Simulation summary

Compound & Symmetry & System & Theory & Distance from the W atom to its nearest neighbour, Al (charge +2) [Å] & Distance from the W atom to its nearest neighbour, Al (charge +1) [Å] & Distance from the W atom to its nearest neighbour, Al (charge 0) [Å] \\
\hline
ordered AlSb$_{0.125}$As$_{0.875}$ & F-43m, cubic & tungsten interstitial defect, an ordered alloy & r2SCAN & 2.61 & 2.57 & 2.56 \\